Computed values

According to r2SCAN, V$_5$MnBeSi [Pmm2, No. 25] has a net magnetic moment of 0.0 μB per atom. According to r2SCAN, HfNi$_{14}$Si [P4/mmm, No. 123] (remark: the magnetic order is undecided) has a net magnetic moment of 0.4 μB per atom.